hexagonal Laves phase ReBe2: calculated and measured properties

Density
- calculated, DFT (r2SCAN): 11.61 g/cm³
- calculated, DFT-PBE: 11.48 g/cm³
- calculated, DFT-PBEsol: 11.7 g/cm³
- experiment: 11.632 g/cm³ (X-ray density)

Lattice constant a
- calculated, DFT-PBEsol: 4.345 Å
- experiment: 4.36 Å (C14)
- experiment: 4.354 Å (MgZn2 type)
- experiment: 4.35 Å (MgZn2 type (C14))

Lattice constant c
- calculated, DFT-PBEsol: 7.091 Å
- experiment: 7.09 Å (MgZn2 type (C14))
- experiment: 7.087 Å (C14)
- experiment: 7.101 Å (MgZn2 type)
- experiment: 7.1 Å (C14)